DFT results

With r²SCAN+rVV10, we obtain for the etch step *MoCl3 + *Cl → MoCl4(g) (the Mo is an adatom, and takes Cl from the terrace) on Mo(110) with 5.4 Cl per nm² on its terrace (1.12 nm² cell) (remark: not checked against measurements; the open-shell product is less sure) an energy change of reaction through to fully separated products of 4.71 eV and a negative of the adsorption energy of the gaseous product in its most stable adsorbed form found of 5.49 eV.